Calculated properties

When Al on Zr's site next to F on O's site in monoclinic ZrO2 (P21/c) (charge +1, spin 1/2, on the O site with 3 Zr at a mean 2.09 Å, about C1 symmetry, nucleus: O with 1 Al at 1.98 Å and 3 Zr at 2.15 to 2.34 Å, 2.68 Å from the atom with the most spin) is calculated with HSE06 hybrid DFT (remark: a lower, rearranged state exists), the principal ¹⁷O hyperfine value (smallest in size) is 1.69 MHz, the principal ¹⁷O hyperfine value (middle in size) is 1.85 MHz, the principal ¹⁷O hyperfine value (largest in size) is -10.7 MHz and the core-polarization part of the isotropic ¹⁷O hyperfine coupling is 3.19 MHz. We ran HSE06 hybrid DFT on Ba on Hf's site next to interstitial Cu in monoclinic HfO2 (P21/c) (charge +1, spin 1, about C1 symmetry, nucleus: O with 1 Cu at 1.93 Å and 3 Hf at 2.12 to 2.19 Å, 1.93 Å from the atom with the most spin) and found that its principal ¹⁷O hyperfine value (smallest in size) is -8.50 MHz, its principal ¹⁷O hyperfine value (middle in size) is -8.55 MHz, its principal ¹⁷O hyperfine value (largest in size) is -35.2 MHz and its core-polarization part of the isotropic ¹⁷O hyperfine coupling is 7.12 MHz.